Calculated properties

| Compound | Symmetry | Method | Remark | Energy of mixing from Ti2MoRuN2 and V2MoRuN2 in the Imm2 structure [meV/atom] |
|---|---|---|---|---|
| MoN2RuTiV | C2 | LDA | doubtful: it includes the strain energy of another functional's geometry | -1.203 |